Calculated properties

Mg incorporated on the Mo sublattice in WC-type molybdenum monocarbide (1-in-18 replacement) was studied in r²SCAN, where its substitution energy equals 3.54 eV.
In experiments on undoped NbO2 (I41/a), the band gap is 0.88 eV. Within SG4, a neutral O vacancy (site 4 of 4) in alpha-niobium(IV) oxide (I41/a, tetragonal) (48-atom host supercell) is found to have a theoretical widest gap near the Fermi level of 0.367 eV and a theoretical gap between filled and empty levels of 0.367 eV.
the (100) Ca1 Ni1 P2 Pd1 surface (I-4m2, tetragonal) (4.0 Å thin film) was studied in PBEsol+DMFT, where its largest lasting moment of a d shell in the paramagnet equals 0.048 μB, its largest instantaneous moment of a d shell equals 0.955 μB and its mass enhancement of the quasiparticles equals 1.113.
B incorporated on the Ge sublattice in spinel nickel orthogermanate (1-in-4 replacement) was studied in PBEsol+DMFT, where its largest lasting moment of a d shell in the paramagnet equals 1.834 μB and its largest instantaneous moment of a d shell equals 1.884 μB.
A 2D sheet of Co3 Ir1 Te8 (C2/m, monoclinic) (2 layers thick) was studied in MS-PBEl, where its density of states within about 0.2 eV of the Fermi level equals 0.423 states/eV per atom.
Within LDA, Al1 P1 Ti3 (Cmcm, orthorhombic) (remark: doubtful: it includes the strain energy of another functional's geometry) is found to have a formation energy of -0.62 eV per atom.
The (100) surface of NbPt (Pmma) (11.5 Å film) was studied in PBEsol, where its surface energy equals 2.44 J/m².
Within r2SCAN+rVV10, the (001) surface of TlFeBr3 (Pnma) (7.5 Å film) (remark: doubtful: it includes the strain energy of another functional's geometry) is found to have a surface energy of 0.22 J/m².